Calculated properties

KNaCdSnS4 (C2) by MS2 -> photon energy at which the absorption coefficient reaches 10 μm⁻¹ 3.397 eV, optical reflectance for 589 nm light 15.87 %, index of refraction n for 589 nm light 2.324, absorption index k at 589 nm 0.000, index of refraction n for 193 nm light 1.942, absorption index k at 193 nm 1.585
AuAgF6 (R-3) by DFT-PBEsol -> photon energy at which the absorption coefficient reaches 10 μm⁻¹ 0.533 eV, index of refraction n for 589 nm light 1.068, index of refraction n for 193 nm light 1.005
Ga2B2As3Sb (P1) by DFT-r2SCAN -> photon energy at which the absorption coefficient reaches 10 μm⁻¹ 2.327 eV, optical reflectance for 589 nm light 36.61 %, index of refraction n for 589 nm light 4.042, absorption index k at 589 nm 0.293, index of refraction n for 193 nm light 1.437, absorption index k at 193 nm 2.930
zinc diarsenide (Pna21) by TASK -> photon energy at which the absorption coefficient reaches 10 μm⁻¹ 2.383 eV, optical reflectance for 589 nm light 31.70 %, index of refraction n for 589 nm light 3.577, absorption index k at 589 nm 0.033, index of refraction n for 193 nm light 2.071, absorption index k at 193 nm 2.510
RhAsS (P213) by DFT-r2SCAN -> photon energy at which the absorption coefficient reaches 10 μm⁻¹ 1.904 eV, optical reflectance for 589 nm light 53.99 %, index of refraction n for 589 nm light 6.064, absorption index k at 589 nm 1.681, index of refraction n for 193 nm light 1.362, absorption index k at 193 nm 2.292
CsSr2BiO5 (Immm) by DFT-r2SCAN -> photon energy at which the absorption coefficient reaches 10 μm⁻¹ 2.816 eV, optical reflectance for 589 nm light 13.97 %, index of refraction n for 589 nm light 2.193, absorption index k at 589 nm 0.021, index of refraction n for 193 nm light 2.141, absorption index k at 193 nm 0.461
periclase (magnesium oxide) by DFT-PBEsol -> photon energy at which the absorption coefficient reaches 10 μm⁻¹ 5.399 eV, optical reflectance for 589 nm light 8.309 %, index of refraction n for 589 nm light 1.810, absorption index k at 589 nm 0.000, index of refraction n for 193 nm light 2.065, absorption index k at 193 nm 0.267; vs experiment: refractive index 1.73 (at 589 nm)
Li3VS3Se (R3m) by TASK -> photon energy at which the absorption coefficient reaches 10 μm⁻¹ 2.704 eV, optical reflectance for 589 nm light 14.90 %, index of refraction n for 589 nm light 2.257, absorption index k at 589 nm 0.000, index of refraction n for 193 nm light 0.002, absorption index k at 193 nm 0.933
monoclinic gallium(III) sulfide (Cc) by DFT-r2SCAN -> photon energy at which the absorption coefficient reaches 10 μm⁻¹ 3.670 eV, optical reflectance for 589 nm light 19.65 %, index of refraction n for 589 nm light 2.593, absorption index k at 589 nm 0.000, index of refraction n for 193 nm light 2.616, absorption index k at 193 nm 1.791
ScBiGa4Al2N8 (Pm) by HSE12 -> photon energy at which the absorption coefficient reaches 10 μm⁻¹ 2.778 eV, optical reflectance for 589 nm light 20.08 %, index of refraction n for 589 nm light 2.624, absorption index k at 589 nm 0.000, index of refraction n for 193 nm light 3.133, absorption index k at 193 nm 1.559
Cu3AgZn2Zr2Se8 (C2) by DFT-HSE06 -> photon energy at which the absorption coefficient reaches 10 μm⁻¹ 2.616 eV, optical reflectance for 589 nm light 30.24 %, index of refraction n for 589 nm light 3.442, absorption index k at 589 nm 0.073, index of refraction n for 193 nm light 2.074, absorption index k at 193 nm 1.765
ordered Zn0.375Cd0.625Se0.125Te0.875 (Pmm2) by TASK -> photon energy at which the absorption coefficient reaches 10 μm⁻¹ 3.201 eV, optical reflectance for 589 nm light 21.35 %, index of refraction n for 589 nm light 2.717